Calculated properties

antiperovskite SnCa3O, germanium on the tin site, 1 in every 8 substituted by B3LYP -> computed largest energy gap near the Fermi level 0.875 eV, computed occupied-unoccupied gap 0.875 eV